* SnGeSi6O16 in C2, neutral V_{O} (site 3 of 8), 24-atom cell, chemical potentials of the pure elements: LDA (remark: doubtful: it includes the strain energy of another functional's geometry) formation energy E_f 4.19 eV
* gallium aluminum phosphide Ga3AlP4 in Pmm2, neutral Al_{Ga} (site 2 of 2), 32-atom cell, chemical potentials of the pure elements: r²SCAN (remark: doubtful: it includes the strain energy of another functional's geometry) formation energy E_f -0.44 eV
* W2Mo2S3Se5 in Pm, neutral V_{S} (site 1 of 3), 24-atom cell, chemical potentials of the pure elements: PET-OMAD-S+D3(BJ) (machine-learned potential) formation energy E_f 3.86 eV
* indium aluminum nitride InAlN2 in P3m1, neutral N_{i}, 36-atom supercell, +1.5% in-plane biaxial strain, (0001)-oriented in the ordered crystal's frame, pure-element reservoirs: SevenNet-0 (machine-learned potential) formation energy E_f 1.42 eV